Compound, Space group, System, Functional, Average volume per atom [Å3/atom]
YNiC2, Amm2, -2% biaxial strain in the (001) plane, LDA, 11.2
In₂Ga₃AlSb₆, Pmm2, +2.4% (100) biaxial strain, PET-MAD-S 1.6 (machine-learned potential), 32.0